compound & space group & system & theory & remark & work function [eV] \\
\hline
AgBrCl & - & neutral Br-on-Cl antisite in a sheet, 36-atom cell & HSEsol & doubtful: the run may have ended in a false, metastable or unconverged electronic or spin state & 6.70 \\
Nb5Te4 & I4/m & (101) surface, 10.3 Å film & SOGGA & - & 4.10 \\
PtZnIn & - & (110) thin film, approx. thickness 11 Å, Sn instead of the outermost In & DFT-LDA & - & 4.47 \\
Sr$_2$Pd$_2$Ga & - & (100) thin film, approximately 10 Å thick, indexed in the unit cell of the ordered structure & r²SCAN & - & 2.64 \\
Fe8N & - & (101) film, about 8 Å thick, with Al for the outermost Fe & GGA-PBEsol & - & 4.71 \\
HfSnS$_2$Te$_2$ & P2/m & nanosheet, number of layers: 2 & SOGGA & doubtful & 5.33 \\
Mn$_2$Hg$_5$ & P4/mbm & (100) face, t$_{film}$ = 9.7 Å & GGA-PBEsol & - & 4.26 \\
TaMoFe$_4$ & - & (10$\bar{1}$0) thin film, approx. thickness 8 Å, Ru instead of the outermost Fe & v2-sregTM & doubtful & 4.45 \\